bare monoclinic HfO2(-111), Cl atom (in Cl3Ge; bonded to Ge) of reacted GeCl4 (split into Cl3Ge (on Hf and O) and Cl (on Hf)), coverage 0.76 per nm²
functional: r2SCAN+rVV10
remark: other products may be lower
bond length Cl-Ge: 2.10 Å
height above the adsorbate-free surface's top heavy atom: 3.2 Å